Formula, Space group, Case, Theory, Volume [Å³/atom]
Cd6Se5Te, No. 8, (010)-plane biaxial strain: +2.25%, Stillinger-Weber (force field), 29.5
AlGa2BAs4, No. 6, uniaxial [100] strain of -1.5%, PBE, 21.0
NiRuSi2, No. 4, uniaxial [001] strain of -3%, vdW-DF-cx, 12.1
InGa2AlO6, R3, -0.5% biaxial strain in the (0001) plane, PBE, 10.4